hydroxylated monoclinic HfO2(-111), with 2.3 terminal OH and 2.3 bridging OH per nm², band of the skeletal bend at W bonded to five F and two O (mixed with the Hf-F stretch of F bonded to Hf and W; skeletal bend at Hf bonded to F and six O; the 2nd highest in wavenumber of 3 such; 3 modes per cell) at the reacting site after the step O-H* + WF6 → O-WF5* + HF, 1.3 nm² cell; r2SCAN+rVV10 (remark: the product may have lower forms; less sure, as it couples to atoms that were held); share of the named motion in the band: 35 %